Task: estimate the r2SCAN+D3(BJ) result for monoclinic NbSeS (C2/m).
Answer: mean distance from Nb to its 6 nearest neighbours 2.536 Å